We ran HSE06-D3(BJ)//r²SCAN+rVV10 on the reaction SiHCl3(g) → SiHCl2* + Cl* (dissociative adsorption) at the two atoms of one dimer (bare Si and bare Si) on H-passivated Si(001)-2×1, except at the reaction site, with a single P atom in the closest non-bonded top-layer site of the same type (no P–H bond, A = 2.36 nm²) (remark: r2SCAN+rVV10 missed its lab check on barriers) and found that its Ea (relative to the adsorbed state) is 0.14 eV, its energy of the transition state above the separated reactants is -0.40 eV, its ΔE‡_rev is 2.24 eV and its max(Ej − Ei) over all states i and later states j of the reaction path is 0.14 eV.
When the reaction Br* + H* → HBr(g) (recombinative desorption) at neighbouring atoms of two dimers in one row (Si-Br and Ge-H) on clean Si(001)-(2×1) apart from the reaction site (cell cross-section 2.36 nm² parallel to the surface) is calculated with HSE06-D3(BJ)//r²SCAN+rVV10 (remark: r2SCAN+rVV10 missed its lab check on barriers; a state with two lone dangling bonds may have a lower, spin-polarized form; no saddle was found), the activation energy is 2.36 eV.
When the etch step (*Ge)2(*GeH)GeH + H2O(g) → (*Ge)(*GeH)GeH(OH) + *GeH (H2O breaking the Ge-Ge back bond) on mono-H-terminated Ge(100)-(2×1) (one H bonded to each dimer atom) (simulation cell with a 1.28 nm² cross-section parallel to the surface) is calculated with RPBE//r²SCAN+rVV10 (remark: r2SCAN+rVV10 missed its lab check on barriers), the activation energy Ea, referenced to the adsorbed state is 1.69 eV, the ΔETS (relative to the separated reactants) is 1.78 eV, the activation barrier in the reverse direction is 0.70 eV and the largest cumulative energy rise between any state and a later one on the reaction pathway is 1.78 eV.
We ran HSE06-D3(BJ)//r²SCAN+rVV10 on the reaction SiCl2(g) + CH3* → CH2(SiHCl2)* (insertion in a surface bond) at a surface C atom on 4H-SiC (000-1) surface with the remaining sites H-covered (with an H-terminated C neighbour, 0.98 nm² supercell) (remark: not checked against measurements) and found that its Ea (relative to the adsorbed state) is 1.91 eV, its energy of the transition state above the separated reactants is 1.45 eV, its ΔE‡_rev is 3.18 eV and its max(Ej − Ei) over all states i and later states j of the reaction path is 1.91 eV.
When the reaction AsH3(g) → AsH2* + H* (dissociative adsorption) at two neighbouring top atoms (bare Si and bare Si) on hydrogen-passivated silicon (111) surface outside the reaction site (cell cross-section 1.15 nm² parallel to the surface) is calculated with r²SCAN+rVV10 (remark: this method missed its lab check on barriers; a barrierless path may exist), the Ea (relative to the adsorbed state) is 0.01 eV, the energy of the transition state above the separated reactants is -0.72 eV and the ΔE‡_rev is 2.03 eV.
We ran r²SCAN+rVV10 on the reaction OH* + FC6H4NH2 → C6H5FN* + H2O on amorphous HfO₂ with 6.7 OH/nm² (cell footprint 1.19 nm²) (remark: this method missed its lab check on barriers; a lower path may exist; one patch of a glass that a learned potential made) and found that its activation energy Ea referenced to the adsorbed state is 1.06 eV and its saddle-point energy relative to the isolated reactants is -0.36 eV.
We ran rev-vdW-DF2//r²SCAN+rVV10 on the reaction O-H* + Ta(NMe2)5 → O-Ta(NMe2)4* + HNMe2 (Ta(NMe2)5 = pentakis(dimethylamido)tantalum) on methylated a-SiO₂ slab modeling SiOCH, bearing 2.8 Si-CH₃ groups and 1.4 OH groups per nm² (cell footprint 1.45 nm²) (remark: r2SCAN+rVV10 missed its lab check on barriers; one patch of a glass that a learned potential made; the slab may have a lower form) and found that its activation energy Ea referenced to the adsorbed state is 0.06 eV and its saddle-point energy relative to the isolated reactants is -0.80 eV.
When the reaction N (adatom) + Ge (top layer) → N (top layer) + Ge (adatom) (an adatom's exchange into the top layer) on clean Si(001)-(2×1) surface with Ge as the topmost atomic layer (cell cross-section 2.36 nm² parallel to the surface) is calculated with HSE06-D3(BJ)//r²SCAN+rVV10 (remark: not checked against measurements), the activation energy is 0.33 eV, the ΔE‡_rev is 1.31 eV and the max(Ej − Ei) over all states i and later states j of the reaction path is 0.33 eV.
When the reaction C4H12NOSi* + H2 → C4H13NOSi + H* at a full inhibitor layer of bis(dimethylamino)dimethylsilane (bound by SiMe2(NMe2)2 + H* → SiC4H12N* + C2H7N; 1.4 per nm²) on Cu₂O(100) with 5.6 bridging OH per 100 Å² (model for the native oxide on copper) (cell footprint 1.43 nm²) is calculated with HSE06-D3(BJ)//r²SCAN+rVV10 (remark: r2SCAN+rVV10 missed its lab check on layers' densities and losses), the activation energy Ea referenced to the adsorbed state is 0.96 eV, the saddle-point energy relative to the isolated reactants is 0.92 eV, the reaction energy before product desorption, relative to the separated reactants is 0.75 eV, the overall energy change of reaction from isolated reactants to isolated products is 1.05 eV and the energy required to desorb the gaseous product is 0.30 eV.
We ran ωB97M-V//r²SCAN+rVV10 on the ligand transfer F* + Hhfac → hfac* + HF, which hands hfac to a top Zr atom (originally bonded to 6 F) on ZrF₄ (β polymorph), (100) surface (simulation cell with a 1.54 nm² cross-section parallel to the surface) (remark: r2SCAN+rVV10 missed its lab check on barriers) and found that its activation energy Ea, referenced to the adsorbed state is 0.62 eV, its ΔETS (relative to the separated reactants) is -0.80 eV, its energy barrier of the back reaction from the adsorbed products is 0.42 eV and its overall barrier height with desorption, max(Ej − Ei) for state j after state i is 0.75 eV.
When the reaction N-H* + SiH3(NSi2H6) → N-SiH2(NSi2H6)* + H2 (first ligand exchange) on β-Si₃N₄(0001) surface with 6.0 NH₂/nm² and 6.0 NH/nm² (cell cross-section 1.50 nm² parallel to the surface) is calculated with r²SCAN+rVV10 (remark: this method missed its lab check on barriers), the Ea (relative to the adsorbed state) is 1.18 eV, the energy of the transition state above the separated reactants is 0.70 eV and the reverse barrier height with respect to the products in their adsorbed state is 1.39 eV.
When the reaction MoOCl4 → MoOCl3* + Cl* at a full inhibitor layer of butanethiol (bound by BuSH → C4H9S* + ½ H2; 5.6 per nm²) on clean TiN(100) (cell footprint 1.78 nm²) is calculated with rev-vdW-DF2//r²SCAN+rVV10 (remark: not checked against measurements; from a constrained structure, not a true saddle; its electronic state is in doubt; the adsorbed precursor is ionized, so this holds only at about one per cell; the inhibitors move aside, over an unknown barrier; the reference layer relaxed to a lower form), the activation energy Ea referenced to the adsorbed state is 2.73 eV.
When the ligand transfer F* + BBr3 → Br* + BFBr2, which hands Br to a top Al atom (originally bonded to 5 F) on α-AlF₃(01-12) at the pentacoordinated surface site (simulation cell with a 1.92 nm² cross-section parallel to the surface) is calculated with rev-vdW-DF2//r²SCAN+rVV10 (remark: r2SCAN+rVV10 missed its lab check on barriers; a lower path may exist), the activation energy Ea, referenced to the adsorbed state is 0.53 eV, the ΔETS (relative to the separated reactants) is -0.32 eV and the energy barrier of the back reaction from the adsorbed products is 0.72 eV.
We ran ωB97M-V//r²SCAN+rVV10 on the reaction O-H* + O-InMe2* → (O)2InMe* + CH4 (later ligand exchange; following O-H* + InMe3 → O-InMe2* + CH4; the grafted In is bonded to one O and one OH of the surface) on hydroxylated α-Al2O3(0001), with 15.3 bridging OH per nm² (1.37 nm² cell) (remark: r2SCAN+rVV10 missed its lab check on barriers) and found that its activation energy is 1.10 eV and its reverse barrier height with respect to the products in their adsorbed state is 1.69 eV.
We ran r²SCAN+rVV10 on the reaction SiMe3(NMe2) → SiMe3* + NMe2* (dissociative adsorption) on clean aluminum (111) surface (cell cross-section 1.10 nm² parallel to the surface) (remark: this method missed its lab check on barriers) and found that its Ea (relative to the adsorbed state) is 1.42 eV, its energy of the transition state above the separated reactants is 0.78 eV, its ΔE‡_rev is 0.81 eV and its max(Ej − Ei) over all states i and later states j of the reaction path is 1.42 eV.
When the etch step CH3Cl(g) → CH3 (on 1 O) + Cl (on 2 In) (CH3Cl breaking its C-Cl bond) on bare (111) surface of cubic bixbyite In₂O₃ (computational cell spanning 1.78 nm² in the surface plane) is calculated with HSE06-D3(BJ)//r²SCAN+rVV10 (remark: not checked against measurements), the forward barrier from the adsorbed state is 1.74 eV, the ΔETS vs. isolated reactants is 0.94 eV and the backward activation energy Ea,b is 2.88 eV.
When the reaction Si-O + H2 → Si-H + H-O of one molecule with one Si-O bond in phosphosilicate glass with one P to eight Si (modelled as Si32P4O74) (at the bond with the lowest transition state found) is calculated with PBE0-D3(BJ) on r²SCAN+rVV10 geometries (remark: barely checked against measurements; the glass is a bond-switching model; probably about 0.2 eV too low, to judge by coupled cluster on molecules), the activation energy Ea from the lowest-energy pre-reaction state at the bond is 2.11 eV.
We ran RPBE//r²SCAN+rVV10 on the reaction PH3(g) → PH2* + H* (dissociative adsorption; PH2 goes to the Ga atom and H to the As atom) at two bonded surface atoms (bare Ga and bare As) on unpassivated clean GaAs(110) surface (cell cross-section 1.35 nm² parallel to the surface) (remark: r2SCAN+rVV10 missed its lab check on barriers) and found that its Ea (relative to the adsorbed state) is 1.34 eV, its energy of the transition state above the separated reactants is 1.16 eV and its ΔE‡_rev is 1.12 eV.
We ran rev-vdW-DF2//r²SCAN+rVV10 on the reaction O-H* + HfCp2Cl2 → O-Hf(C5H5)Cl2* + CpH (HfCp2Cl2 = dichlorobis(cyclopentadienyl)hafnium) on hydroxylated monoclinic ZrO₂(-111) facet bearing 4.5 bridging OH groups per square nanometer (cell footprint 1.33 nm²) (remark: r2SCAN+rVV10 missed its lab check on barriers; a higher saddle may lie on the way; a lower path may exist; includes a rearrangement of the surface; other bonds change too) and found that its activation energy Ea referenced to the adsorbed state is 1.18 eV.
We ran rev-vdW-DF2//r²SCAN+rVV10 on the etch step *WO2 + *O → WO3(g) (the W is an adatom, and takes O from the terrace) on W(110) at a terrace loading of 8.0 O/nm² (simulation cell with a 1.13 nm² cross-section parallel to the surface) (remark: not checked against measurements; a higher saddle may lie on the way) and found that its activation energy is 0.77 eV, its energy barrier of the back reaction from the adsorbed products is 0.62 eV and its overall barrier height with desorption, max(Ej − Ei) for state j after state i is 5.31 eV.
We ran optB88-vdW//r²SCAN+rVV10 on the reaction SiMe3(NMe2) → C5H14NSi* + H* (by C-H scission; SiMe3(NMe2) = (dimethylamino)trimethylsilane) on clean (111) surface of iridium (cell footprint 1.02 nm²) (remark: r2SCAN+rVV10 missed its lab check on barriers) and found that its activation energy Ea referenced to the adsorbed state is 0.60 eV and its saddle-point energy relative to the isolated reactants is -0.57 eV.
We ran rev-vdW-DF2//r²SCAN+rVV10 on the reaction butanal → C4H7O* + H* (by C-H scission) on clean C54-TiSi₂(001) surface (cell footprint 1.57 nm²) (remark: r2SCAN+rVV10 missed its lab check on barriers; other bonds change too; the adsorbed molecule has a nearly broken bond; the slab has a lower form) and found that its activation energy Ea referenced to the adsorbed state is 0.71 eV.
When the reaction MoO2Br2 → MoOBr2* + O* on clean (0001) surface of cobalt (cell footprint 0.84 nm²) is calculated with optB88-vdW//r²SCAN+rVV10 (remark: r2SCAN+rVV10 missed its lab check on barriers; from a constrained structure, not a true saddle; the adsorbed molecule has a nearly broken bond), the activation energy Ea referenced to the adsorbed state is 0.59 eV.
We ran r²SCAN+rVV10 on the reaction P-O + HF → P-F + H-O of one molecule with one P-O bond in BPSG with an atomic ratio B:P:Si = 3:2:14 (modeled as Si₂₈B₆P₄O₇₅) (via the lowest-energy TS located among the bonds studied) (remark: barely checked against measurements; the glass is a bond-switching model; probably about 0.2 eV too low, to judge by coupled cluster on molecules; the molecule may have easier ways to react; a higher saddle may lie on the way; the H passes by way of another atom) and found that its activation energy Ea from the lowest-energy pre-reaction state at the bond is 1.01 eV.
We ran rev-vdW-DF2//r²SCAN+rVV10 on the reaction H* + H* → H2(g) (recombinative desorption) at an adatom and the nearest rest atom (N-H and In-H) on H-passivated InN(0001) (2×2) surface with N adatoms (cell cross-section 1.30 nm² parallel to the surface) (remark: r2SCAN+rVV10 missed its lab check on barriers) and found that its activation energy is 2.53 eV and its reverse barrier height with respect to the products in their adsorbed state is 0.30 eV.
We ran r²SCAN+rVV10 on the reaction InMe3 → InMe2* + Me* (dissociative adsorption) on clean molybdenum (110) surface (cell cross-section 1.12 nm² parallel to the surface) (remark: this method missed its lab check on barriers; no saddle was found) and found that its activation energy from the start of the reaction path is 0.00 eV.
We ran rev-vdW-DF2//r²SCAN+rVV10 on the reaction N-H* + SiMe3(NMe2) → N-SiMe3* + HNMe2 (first ligand exchange) on AlN(10-10) passivated with NH₂ on Al and H on N, one on each top-layer atom (cell cross-section 0.93 nm² parallel to the surface) (remark: r2SCAN+rVV10 missed its lab check on barriers) and found that its Ea (relative to the adsorbed state) is 1.81 eV, its energy of the transition state above the separated reactants is 1.31 eV, its reverse barrier height with respect to the products in their adsorbed state is 1.81 eV and its overall kinetic barrier for reaction and desorption (largest cumulative climb between any state and a later one) is 1.81 eV.
When the reaction Si-O + HF → Si-F + H-O of one molecule with one Si-O bond in amorphous phase of Al₂SiO₅ (via the lowest-energy TS located among the bonds studied) is calculated with PBE0-D3(BJ) on r²SCAN+rVV10 geometries (remark: barely checked against measurements; a learned potential made the glass; probably about 0.2 eV too low, to judge by coupled cluster on molecules; the search is unsure in glasses with a metal; the molecule may have easier ways to react; the attacked bond doesn't fully break), the activation energy Ea from the lowest-energy pre-reaction state at the bond is 0.12 eV.
We ran PBE0-D3(BJ) on r²SCAN+rVV10 geometries on the reaction Si-CH3 + NH3 → Si-NH2 + CH4 of one molecule with one Si-CH3 bond in organosilicate glass (SiCOH) with one methyl group to three Si (modelled as Si30C10O55H30) (at the bond with the lowest transition state found) (remark: barely checked against measurements; the glass is a bond-switching model; probably about 0.2 eV too low, to judge by coupled cluster on molecules) and found that its activation energy Ea from the lowest-energy pre-reaction state at the bond is 1.88 eV.
We ran RPBE//r²SCAN+rVV10 on the etch step (*NH)2(*O)Si(OH) + HF(g) → (*NH)(*O)SiF(OH) + *NH2 (HF breaking the Si-N back bond) on a-Si₂N₂O (1.7 NH₂ nm⁻², 3.4 OH nm⁻², 3.4 NH nm⁻²) (Si site, starting coordination 2 O (1.62, 1.66 Å) + 2 N (1.70, 1.73 Å), rupture of the 1.73 Å bond, lateral cell area 1.18 nm²) (remark: r2SCAN+rVV10 missed its lab check on barriers; a higher saddle may lie on the way; its edge-sharing tetrahedra may be unusually reactive; one patch of a glass that a learned potential made; one site of one small amorphous model; the surface is metastable, as it has a lower form) and found that its forward barrier from the adsorbed state is 0.92 eV, its ΔETS vs. isolated reactants is 0.50 eV and its backward activation energy Ea,b is 0.98 eV.